[DD-PBE0] KTe (space group Pbam), -2.4% biaxial strain in the (001) plane: calculated minimum direct energy gap = 1.835 eV
[GGA-PBEsol] Ti4CoP (space group I422): lowest optical phonon frequency at Γ (imaginary shown as negative) = 98.80 1/cm
[PET-OMat-S (machine-learned potential)] WCo2 (space group Immm, orthorhombic): formation energy = 0.04 eV atom⁻¹
[HSE] MnCo (space group Pm-3m, cubic), +2.4% (110) biaxial strain: DOS near EF (about ±0.2 eV) = 0.451 states/eV per atom, near-EF spin polarization = -46.11 %, largest atomic spin magnetic moment = 3.994 μ_B